Computed values

Crystal	Space group	System	Method	Remark	a_iso(⁶⁷Zn) [MHz]	Axial component (A∥ − A_iso)/2 of the ⁶⁷Zn hyperfine tensor [MHz]
InGaZnO4	P2/m	Zn on Ga's site next to a vacancy of O, Ga and Zn ordered in rows, charge 0, spin 1/2, on the O site with 2 Ga and 2 Zn at a mean 1.99 Å, about Cs symmetry, nucleus: Zn with 4 O at 1.97 to 2.12 Å, part of the defect, 3.35 Å from the atom with the most spin	DD-PBE0 on HSE06 geometries	this charge is never the stable one; the isotropic part lacks core polarization	58.3	3.73
wurtzite zinc monoxide	P63mc	copper–sulfur defect pair (CuZn–SO), charge +1, spin 1, about Cs symmetry, nucleus: Zn with 4 O at 1.94 to 2.03 Å, 3.03 Å from the atom with the most spin	PBEsol on HSE06 geometries	another electronic state than HSE06's; the isotropic part lacks core polarization	-2.66	0.55